Calculated properties

Compound; Symmetry; Case; Theory; Remark; Result
a-HfO₂ slab with 6.7 surface OH per nm²; -; "reaction [C4H9S]* + Hf(MeCp)2Me(OMe) → Me* + [C4H9S]Hf(MeCp)2(OMe) (Hf(MeCp)2Me(OMe) = methoxo(methyl)bis(methylcyclopentadienyl)hafnium) at a full inhibitor layer of butanethiol (bound by BuSH + OH* → C4H9S* + H2O; 3.3 per nm²), less one molecule per cell,, 1.19 nm² cell"; HSE06-D3(BJ)//r2SCAN+rVV10; "not checked against measurements; one patch of a glass that a learned potential made"; "TS energy relative to separated reactants 0.43 eV; activation energy from the adsorbed state 1.44 eV; ΔE_rxn (separated reactants → adsorbed products) 0.37 eV; ΔE_rxn (separated reactants → separated products) 1.72 eV"
Na–Ga pair (neutral atoms, isolated); -; lowest electronic state found, relative to the separate atoms; scalar-relativistic PBE0; not checked against measurements; "interatomic potential energy U(r) at r = 0.45 Å 926.0 eV; interatomic potential energy U(r) at r = 0.5 Å 681.6 eV; interatomic potential energy U(r) at r = 0.6 Å 395.1 eV; interatomic potential energy U(r) at r = 0.7 Å 243.0 eV; interatomic potential energy U(r) at r = 0.8 Å 147.0 eV; interatomic potential energy U(r) at r = 0.9 Å 88.77 eV"
gaseous ZrBr; -; name: zirconium monobromide; B2GP-PLYP-D3(BJ)//ωB97X-D3(BJ); "not checked against measurements; a ground state's spin is unsure; spin-contaminated"; "vertical first electron affinity 1.06 eV; electron affinity E(optimized neutral) − E(optimized anion) 1.13 eV"
a free-standing (110) film of 12 cation layers cut from rock salt (Fm-3m) MgO; -; bare; r2SCAN+rVV10; not checked against measurements; "avg. cation Bader charge, cation layer no. 1 from surface, avg. of both faces 1.65 e; avg. cation Bader charge, cation layer no. 2 from surface, avg. of both faces 1.66 e; avg. cation Bader charge, cation layer no. 3 from surface, avg. of both faces 1.67 e; avg. cation Bader charge, cation layer no. 4 from surface, avg. of both faces 1.67 e; avg. cation Bader charge, cation layer no. 5 from surface, avg. of both faces 1.67 e; avg. cation Bader charge, cation layer no. 6 from surface, avg. of both faces 1.67 e"
intermediate of the aqueous Ge(OH)₃-OGeH₃ + OH⁻ reaction (Ge–O cleavage, GeO₂ cluster model); -; "3 further explicit waters, etchant at 1 mol/L, associative path; at this point: adduct"; ωB97M-V/SMD//B3LYP-D4; -; "WBI(Ge–O_leaving) 0.58; IAO atomic charge at the Ge centre 1.70 e; q_IAO(leaving O) -0.94 e"
gaseous Mo(NtBu)2; -; name: bis(tert-butylimido)molybdenum; ωB97M-V//ωB97X-D3(BJ); not checked against measurements; negative-ion vertical detachment energy 1.87 eV
beta-Ga2O3; C2/m; Br on O's site, on the 4i site with 3 Ga neighbours at a mean 1.91 Å; HSE06; "a charge may not be stable; the carriers may be the host's own; the host's gap may be too narrow; this method missed its lab check"; "double donor level (2+/1+) above Ev 0.07 eV; double donor level (2+/1+) below Ec 4.16 eV"
reaction cyclo[C(CH2CH3)(Si)CHCHCHCH]* → (EtCp)* + Si* on Si-terminated NiSi2(111); -; -; r2SCAN+rVV10//rev-vdW-DF2; the same calculation in rev-vdW-DF2 missed its lab check; transition-state energy relative to the adsorbed reactant 1.02 eV
the gas-phase ion-pair formation e⁻ + EtC≡CEt → CH3CH2CCCH2⁺ + CH3⁻ + e⁻; -; parent molecule: 3-hexyne; PBE0-D3(BJ)//ωB97X-D3(BJ); not checked against measurements; 0 K thermochemical threshold energy 10.97 eV
δ-ZnCl2(100); -; reaction Zn* + 2 Cl* + 2 THF(g) → Zn vacancy + ZnCl2(THF)2(g) at a top Zn atom (originally bonded to 4 Cl), 1.82 nm² cell; ωB97M-V//r2SCAN+rVV10; not checked against measurements; overall ΔE per removed atom 0.86 eV
amorphous InGaZnO4 of low density (5.53 g/cm³); -; "Zn atom (bonded to 4 O; 3.62 Å from the defect) at an O vacancy (charge +2; the missing O was bonded to 1 In, 2 Ga and 1 Zn; nearest metals In at 2.4 Å, Ga at 2.5 Å, Zn at 2.5 Å, Ga at 2.7 Å and Ga at 3.3 Å)"; LAK on r2SCAN geometries; "such values missed their lab check; a learned potential made the glass"; C_Q(⁶⁷Zn) -23.2 MHz
a free-standing (111) film of 5 cation layers cut from polar orthorhombic (Pca21) ZrO2; -; polar axis c, with 1 × (Cl⁻ added on the positive face and H⁺ added on the negative face) per 46 Å² cell; one-shot HSE06 on r2SCAN+rVV10 orbitals and geometries; "this method missed its lab check; sensitive to the arrangement of H; the k-mesh can miss a band edge"; "bulk-referenced ionization potential of the positively polarized surface 8.49 eV; ionisation potential from the bulk valence band maximum at the negatively polarised face 7.21 eV"